When CaCu2Sn2 (No. 129) is calculated with revTPSS, the D(E) averaged from about 0.2 eV below to about 0.2 eV above E_F is 0.407 states/eV per atom.
When RuIrCo4 (No. 12) is calculated with LDA, the D(E) averaged from about 0.2 eV below to about 0.2 eV above E_F is 1.605 states/eV per atom, the near-E_F spin polarization is -41.92 % and the highest spin magnetic moment among all atomic sites is 1.738 Bohr magnetons.
We ran PBEsol+SOC on SmCoGa (No. 129) and found that its D(E) averaged from about 0.2 eV below to about 0.2 eV above E_F is 3.431 states/eV per atom, its highest spin magnetic moment among all atomic sites is 5.447 Bohr magnetons and its largest magnitude of the atomic orbital moment μ_L is 1.932 Bohr magnetons.
We ran r2SCAN on BeCdPb2As4 (No. 82) (-2.4% uniaxial strain along [110]) and found that its D(E) averaged from about 0.2 eV below to about 0.2 eV above E_F is 0.056 states/eV per atom, its strain energy is 3.788 meV per atom and its axial stress under uniaxial loading (tensile positive) is -1.883 GPa.
We ran r2SCAN on ordered NiGe0.5Si0.5 (No. 11) (+1% biaxial strain in the (001) plane) and found that its D(E) averaged from about 0.2 eV below to about 0.2 eV above E_F is 0.254 states/eV per atom, its strain energy is 2.178 meV per atom and its mean in-plane normal stress in the tension-positive convention is 2.843 GPa.
We ran HSE06 on PuRh3 (No. 221) (remark: doubtful) and found that its D(E) averaged from about 0.2 eV below to about 0.2 eV above E_F is 1.655 states/eV per atom.
We ran LDA on Au3AgIn3Sb2 (No. 119) (-2% biaxial strain in the (110) plane) and found that its D(E) averaged from about 0.2 eV below to about 0.2 eV above E_F is 0.285 states/eV per atom.
When Mo3Ru3AgAl (No. 25) (+3% shear strain between [010] and [001]) is calculated with WC, the D(E) averaged from about 0.2 eV below to about 0.2 eV above E_F is 0.961 states/eV per atom.
When In2Te (No. 42) (+3.6% shear strain between [100] and [010]) is calculated with PBEsol+D3(BJ), the D(E) averaged from about 0.2 eV below to about 0.2 eV above E_F is 0.322 states/eV per atom and the avg. Fermi velocity v_F is 6.869 10⁵ m/s.
We ran PBEsol on L12 NbIr3 and found that its D(E) averaged from about 0.2 eV below to about 0.2 eV above E_F is 0.394 states/eV per atom, its avg. Fermi velocity v_F is 6.090 10⁵ m/s, its Voigt–Reuss–Hill shear modulus is 221.8 GPa, its E_Hill is 549.2 GPa, its elastic tensor component C11 is 569.5 GPa and its elastic tensor component C12 is 238.7 GPa.
When TiSi3NbC5 (No. 156) (+1% uniaxial strain along [0001], other dimensions held) is calculated with optB88-vdW, the D(E) averaged from about 0.2 eV below to about 0.2 eV above E_F is 0.310 states/eV per atom.
When AuAg2SnBi (P3m1) (on the lattice of AuIn2SnBi) is calculated with PBEsol, the D(E) averaged from about 0.2 eV below to about 0.2 eV above E_F is 0.533 states/eV per atom.